DFT results

CoPt2Cu (C2/m) | rVV10 | net magnetization 0.55 μB per atom
D03 trimanganese silicide, uniaxial [001] strain of -3.6%, laterally clamped | AM05+SOC | net magnetization 0.31 μB per atom
Co2ZnSn (Fm-3m), biaxial ε_∥ = +0.8%, (110) plane | r2SCAN | net magnetization 0.31 μB per atom
Li3IrO4 (Cmmm) | PBEsol (remark: not the ground state) | net magnetization 0.23 μB per atom